[RPBE] Co3Ge surface alloy on Co(0001), confined to the top layer (remark: the added element's arrangement is assumed): d-band centroid of outermost-layer Co measured from the Fermi level = -1.45 eV